Calculated properties

formula	case	functional	remark	Bader charge on Al in the ground state [e]	Bader charge of Al with the core hole (hole charge included) [e]
a-Al2O3 (7.2 OH/nm²)	surface Al atom (bonded to 4 O, and to N of the adsorbate; 1.7 Å below the adsorbate-free surface's top heavy atom) beside intact adsorbed SiH2(NEt2)2, adsorbed at a surface density of 0.45 × 10¹⁴ per cm²	r²SCAN on r²SCAN+rVV10 geometries	one small patch, and a learned potential made the glass; the surface is metastable, as it has a lower form	2.51	2.89